DFT results

We ran HSE06 on Si incorporated on the N sublattice in wurtzite indium nitride and found that its silicon displacement from the lattice site in the +4 charge state is 2.54 angstrom, its nearest-neighbour Si–N distance, charge state +3 is 1.76 angstrom and its silicon displacement from the lattice site in the +3 charge state is 2.60 angstrom.